Computed values

* rocksalt yttrium monoarsenide (space group Fm$\bar{3}$m, #225), -4.5% (001) biaxial strain, out-of-plane dimension fixed: r2SCAN meta-GGA density of states within about 0.2 eV of the Fermi level 0.091 states/eV per atom, Drude plasma energy (mean over directions) 2.325 eV, Drude plasma energy (along c) 2.196 eV, resistivity times mean free path, ρλ (mean over directions) 68.30 10⁻¹⁶ Ω m², resistivity times mean free path, ρλ (in the basal plane) 65.22 10⁻¹⁶ Ω m², resistivity times mean free path, ρλ (along c) 75.45 10⁻¹⁶ Ω m²
* ReC$_{2}$ (space group P6$_{3}$/mmc, #194), in the unit cell of ReB$_{2}$: vdW-DF-C09 density of states within about 0.2 eV of the Fermi level 0.591 states/eV per atom
* Pt2Ga3 (space group P-3m1), on the lattice of Pt2Cu3: WC density of states within about 0.2 eV of the Fermi level 0.215 states/eV per atom
* metallic silver (space group Fm$\bar{3}$m, #225), shear strain of +4.5% between the [001] and [110] directions: r2SCAN meta-GGA density of states within about 0.2 eV of the Fermi level 0.256 states/eV per atom, mean Fermi velocity 14.70 10⁵ m/s, Drude plasma energy (mean over directions) 9.302 eV, resistivity times mean free path, ρλ (mean over directions) 8.587 10⁻¹⁶ Ω m², shear stress 1.430 GPa; vs lab value: unstrained Ag (Fm-3m): plasma energy 9.2 eV (Drude plasma energy)